When gaseous Fe(C17H29)(C7H19Si2) (C17H29 has SMILES CC(C)(C)c1cc(C(C)(C)C)[c-](C(C)(C)C)c1, C7H19Si2 has SMILES C[Si](C)(C)[CH-][Si](C)(C)C) (derived from the crystal (space group P21/c, 4 formula units per primitive cell)) is calculated with r2SCAN on an unrelaxed geometry taken from a crystal, the ΔE(S = 2 → S = 1) is 92 kJ/mol and the ΔE(S = 2 → S = 0) is 196 kJ/mol.